First-principles data

amorphous indium gallium zinc oxide with an atomic ratio of In:Ga:Zn = 3:2:1, O atom (bonded to 4 In; 3.33 Å from the defect) at an O vacancy (charge 0; the missing O was bonded to 3 In; nearest metals In at 1.9 Å, In at 1.9 Å, In at 2.5 Å, In at 3.0 Å and Ga at 3.4 Å)
functional: r2SCAN
remark: not checked against measurements; a learned potential made the glass; with the core hole its sign may differ
initial-state O 1s binding energy relative to the average for oxygen in the defect-free film: -0.10 eV
O 1s binding energy shift without final-state effects, relative to the same atom in the absence of the defect: 0.11 eV

amorphous In-Ga-Zn oxide (In:Ga:Zn = 2:3:1), In atom (bonded to 6 O; 2.48 Å from the defect) at interstitial H (charge +1; as a hydroxyl; nearest metals Ga at 2.4 Å, In at 2.5 Å, Ga at 2.5 Å, Ga at 2.8 Å and Ga at 3.0 Å)
functional: r2SCAN
remark: not checked against measurements; a learned potential made the glass; includes a lasting rearrangement of the glass; without the cell's charged background, about 0.2 eV higher per unit of positive charge; with the core hole its sign may differ
initial-state In 1s binding energy relative to the average for indium in the defect-free film: 0.45 eV
In 1s binding energy shift without final-state effects, relative to the same atom in the absence of the defect: 0.33 eV

Si(100)-(2×1), with one H on each dimer atom, then modified (H replaced by I: 0.8 per nm²), recoil ejection of I from the surface, kick along the outward normal to the I atom, which has 1 I-Si bond to the surface and is outermost, 1.18 nm² cell at 0 K, one trajectory after a recoil of 4.331 eV
functional: r2SCAN molecular dynamics
kinetic energy of I along the surface normal at t = 20.59 fs: 3.72 eV
kinetic energy of I along the surface normal at t = 42.59 fs: 2.79 eV
kinetic energy of I along the surface normal at t = 71.19 fs: 1.79 eV
kinetic energy of I along the surface normal at t = 104.19 fs: 1.05 eV
kinetic energy of I along the surface normal at t = 148.19 fs: 0.68 eV

(110) surface of germanium with every outermost atom terminated by a single hydrogen atom, etch step (*Ge)(*GeH)2Ge• + CH2F2(g) → (*Ge)(*GeH)2GeF + CH2F(g) (the dangling bond taking F from CH2F2), simulation box with 1.36 nm² in-plane area
functional: r2SCAN+rVV10
ZPE correction to E$_a$ (adsorbed state → TS): -0.10 eV
ZPE correction to the transition-state energy relative to the separated reactants: -0.08 eV
zero-point energy correction to the adsorption energy prior to reaction: 0.02 eV
ΔE$_{ZPE}$ (separated reactants → separated products): -0.16 eV

SiO$_2$ (amorphous, 1.4 free OH/nm²), one impact of a neutral 25 eV O atom, incidence along the surface normal, lateral distance 0.34 Å to the O atom 0.6 Å below the top and 1.46 Å to the Si atom 1.2 Å below the top, slab temperature 0 K, at peak projectile force
functional: RPBE on r2SCAN geometries
remark: not checked against measurements; one trajectory, not a mean; a learned potential made the glass
PE vs. resting slab + distant projectile: 10.96 eV

gaseous AlMe(nPr), name: methyl(propyl)aluminium
functional: G0W0@ωB97X-D3(BJ)//ωB97X-D3(BJ)
remark: not checked against measurements
BE of occupied level 13 (levels counted from the highest, degeneracies grouped): 21.8 eV
BE of occupied level 14 (levels counted from the highest, degeneracies grouped): 24.8 eV

3C-SiC (space group F-43m) doped with 3.0×10²¹ cm⁻³ S occupying 6.25% of the Si sites, neutral dopants in a periodic supercell, lattice constants fixed at the undoped r2SCAN values, 3m site symmetry, without SOC
functional: HSE06 on r2SCAN geometries
remark: not checked against measurements; another form is close in energy, and other methods may prefer it; one dopant per cell can't show mixed charge states
number of mobile carriers per dopant in the bands of the host: 0.00

Al(CH3)2Cl adsorbed on Al-terminated RuAl(100) precovered with 1.9 tmm per nm², 1.07 nm² cell, tmm: trimethylenemethane
functional: RPBE//rev-vdW-DF2
remark: the same calculation in rev-vdW-DF2 missed its lab check on clean surfaces
adsorption energy (negative values indicate binding): -0.51 eV
change in adsorption energy relative to the clean surface (positive = weaker binding): 0.37 eV

gas-phase abstraction Cu(iPr-amd) + NH$_2$ → Cu(CH$_3$CH(CH$_2$)NC(CH$_3$)NCH(CH$_3$)CH$_3$) + NH$_3$, iPr-amd: N,N'-diisopropylacetamidinate
functional: transition-state theory with Eckart tunneling on ωB97M-V//ωB97X-D3(BJ)
remark: not checked against measurements; overstated, as the saddle lies below the reactants; the pair may be trapped as a complex
log10 P$_{rxn}$ (per collision, T = 100 °C, high-pressure limit): 0.0
log10 P$_{rxn}$ (per collision, T = 200 °C, high-pressure limit): -0.3
log10 P$_{rxn}$ (per collision, T = 300 °C, high-pressure limit): -0.8
log10 P$_{rxn}$ (per collision, T = 400 °C, high-pressure limit): -1.3

Mo(C$_6$H$_6$)(CO)$_3$ adsorbed on Mo(110) with an O precoverage of 9.1 nm⁻², slab area 1.75 × 10⁻¹⁴ cm² per cell
functional: rev-vdW-DF2
remark: this method missed its lab check on clean surfaces
adsorption energy (negative values indicate binding): -4.48 eV

MgZnO$_2$ (Pmc21) with In replacing 12.5% of the Zn atoms, i.e. 2.6×10²¹ In atoms per cm³, ordered alloy, periodically repeated neutral dopants, lattice constants fixed at the undoped r2SCAN values, no SOC
functional: LAK on r2SCAN geometries
remark: not checked against measurements
free-electron-to-donor ratio n/N$_D$: 1

Al(CH$_3$)$_2$Cl(ads) → Al(CH$_3$)Cl(ads) + CH$_3$(ads) on NiAl(100) with Al termination
functional: RPBE//rev-vdW-DF2
remark: this method puts whole depositions too far uphill
reaction energy E$_{rxn}$, non-interacting separate adsorbates: -0.60 eV